Crystal & Symmetry & System & experiment & Method & Result \\
\hline
beta-cadmium dihydroxide & - & - & - & the Bethe-Salpeter equation (on r²SCAN's bands) & BSE-calculated electron–hole binding energy of the lowest-lying spin-singlet exciton 0.486 eV; exciton singlet–triplet splitting 54.0 meV \\
trigonal GeBrCl$_4$ & P-3, No. 147 & - & - & r²SCAN+rVV10 & crystal density 2.24 g/cm³; energy relative to the most stable decomposition products 63 meV atom⁻¹; cohesive energy 2.70 eV per atom \\
tetragonal Na$_3$MgPd$_2$Hg$_4$ & P4/mbm, No. 127 & - & - & DFT (PBEsol) & net spin moment 0.00 μ_B/atom \\
monoclinic Tl$_2$YSbS$_4$ & P2/m, No. 10 & - & - & DFT (PBE) & crystal density 5.84 g/cm³; energy relative to the most stable decomposition products 6 meV atom⁻¹; cohesive energy 3.82 eV per atom \\
rhombohedral ScInO$_2$ & R-3m, No. 166 & - & - & r²SCAN+rVV10 & net spin moment 0.00 μ_B/atom \\
monoclinic lithium sulfocyanate & C2/m, No. 12 & - & - & r2SCAN meta-GGA & calculated band-gap energy 4.32 eV \\
hexagonal antimony(III) bromide & P6$_3$/mmc, No. 194 & - & SbBr3 (phase not stated): density = 4.35 g/cm³ (298 K) & HSE06+D3 & calculated smallest direct gap 3.29 eV; crystal density 4.18 g/cm³; energy relative to the most stable decomposition products 156 meV atom⁻¹ \\
Li11Si6As5Te22 & P1 & - & - & HSE06 hybrid DFT & calculated band-gap energy 1.66 eV \\
LaLu5Ru2Rh2 & Cm & - & - & r2SCAN meta-GGA & formation energy per atom -0.56 eV per atom \\
rock-salt lithium hydride & - & - & - & evGW0 & calculated band-gap energy 5.28 eV \\
tetragonal Eu$_2$SnF$_6$ & I4/mmm, No. 139 & U: 5, valence: 2 & - & r²SCAN+U, with Eu²⁺ and U = 5 eV & top of the occupied 4f states (r2SCAN+U) 2.3 eV; bottom of the unoccupied 4f states (r2SCAN+U) 13.1 eV \\
rhombohedral NaBi$_2$InO$_6$ & R3, No. 146 & - & - & r2SCAN meta-GGA & mean atomic volume 13.8 A^3/atom \\
trigonal Sn$_2$As$_{12}$P$_7$ & P-3, No. 147 & wavelength: 633, thickness: 10 & - & r2SCAN meta-GGA & minimum plasma energy over polarizations 2.13 eV; intermediate principal plasma energy normalized to the largest 1; R(633 nm) 42 %; plasmonic figure of merit −ε′/ε″ at 633 nm 0.00; perceptual lightness L* 72; a* (+ red, − green) -1 \\
LiNbO3 & Pnma & - & LiNbO3 (R3c): size of the birefringence = 0.0919 (single crystal, at 600 nm), refractive index = 2.15 (at 1300 nm) & HSE06, of the electrons alone, at long wavelengths & n$_{max}$ − n$_{min}$ 0.061; RI 2.284 \\
trigonal USb$_2$O$_6$ & P-3m1, No. 164 & - & - & r²SCAN+rVV10 & crystal density 8.11 g/cm³; cohesive energy 5.30 eV per atom \\
CrB-type ThPt & - & - & - & r2SCAN meta-GGA & r2SCAN electron-phonon resistivity at 300 K in the lowest-resistivity direction 13.79 μΩ·cm \\